Simulation summary

At the EAM (force field) level, W2Ag [Fmmm] (-0.75% uniaxial strain along [100]) shows an E(ε) − E(0) of 0.749 meV atom⁻¹ and a σ (uniaxial, tension positive) of -1.880 GPa.
At the DFT (PBE) level, an ultrathin sheet of CaCdCl4 (in-plane uniaxial ε = -1.5%, ⊥ shortest lattice translation) shows an E(ε) − E(0) of 1.058 meV atom⁻¹ and a uniaxial stress as force per unit width (positive for tension) of -0.341 N/m.
According to PET-OMAD-S (machine-learned potential), orthorhombic Ba3O9Ti2Zr [Amm2] ((001) biaxial strain, ε = +2%) has an E(ε) − E(0) of 10.50 meV atom⁻¹ and a ⟨σ∥⟩ (tension positive) of 6.080 GPa.
At the MACE-MPA-0 (machine-learned potential) level, orthorhombic Co2CuNi [Pmm2] ((001) biaxial strain, ε = -2.4%) shows an E(ε) − E(0) of 13.53 meV atom⁻¹ and a ⟨σ∥⟩ (tension positive) of -8.530 GPa.
According to DFT-LDA, trigonal Ge2Sc2Te5 [P-3m1] ((0001) biaxial strain, ε = +1.2%) has an E(ε) − E(0) of 2.283 meV atom⁻¹ and a ⟨σ∥⟩ (tension positive) of 1.103 GPa.
At the PET-OMat-S (machine-learned potential) level, monoclinic FeO2Se2Ta [P2/m] (uniaxial strain ∥ [001]: -0.75%) shows an E(ε) − E(0) of 0.416 meV atom⁻¹ and a σ (uniaxial, tension positive) of -0.931 GPa.
According to MACE-MPA-0 (machine-learned potential), CuPt-ordered InGaP2 [R3m] (+3% biaxial strain in the (0001) plane, other dimensions held) has an E(ε) − E(0) of 20.30 meV atom⁻¹ and a ⟨σ∥⟩ (tension positive) of 4.279 GPa.
According to MACE-MPA-0 (machine-learned potential), tetragonal Cu2LiNaSe2 [P4mm] (uniaxial strain ∥ [001]: -3%) has an E(ε) − E(0) of 0.905 meV atom⁻¹ and a σ (uniaxial, tension positive) of -0.405 GPa.
According to DFT (PBE), CsTlAs2F12 [P-1] (-3.6% biaxial strain in the (001) plane) has an E(ε) − E(0) of 4.279 meV atom⁻¹ and a ⟨σ∥⟩ (tension positive) of -0.818 GPa.
According to MACE-MPA-0 (machine-learned potential), rhombohedral C5Ti8 [R-3m] ((0001) biaxial strain, ε = -1.5%) has an E(ε) − E(0) of 7.119 meV atom⁻¹ and a ⟨σ∥⟩ (tension positive) of -6.258 GPa.
At the DFT (PBEsol) level, monoclinic AlAs6Ga3In2 [Cm] (+3.6% shear, axes [001] and [010]) shows an E(ε) − E(0) of 3.800 meV atom⁻¹ and a shear component of the stress tensor of 1.363 GPa.
According to PET-OMat-S (machine-learned potential), SmS [Fm-3m] (-1% uniaxial strain along [110]) has an E(ε) − E(0) of 0.192 meV atom⁻¹ and a σ (uniaxial, tension positive) of -0.270 GPa.